DFT results

| compound | space group | system | method | separation of the neighboring tantalum atoms pulled apart most under tensile loading to 10% strain [angstrom] | separation of the neighboring tantalum atoms pulled apart most under tensile loading to 12.5% strain [angstrom] | separation of the neighboring tantalum atoms pulled apart most under tensile loading to 15% strain [angstrom] | separation of the neighboring tantalum atoms pulled apart most under tensile loading to 17.5% strain [angstrom] | separation of the neighboring tantalum atoms pulled apart most under tensile loading to 20% strain [angstrom] |
|---|---|---|---|---|---|---|---|---|
| tantalum (Ta) | Im3̄m | relaxed [111] tensile loading at a fixed hydrostatic pressure of 8 GPa, with the pressurized crystal as the stress and strain reference | r2SCAN | 3.108 | 3.178 | 3.249 | 3.320 | 3.390 |